Simulation summary

Within GGA-PBEsol, AgIBr6 in Fm-3m is found to have a bulk modulus of 30 GPa.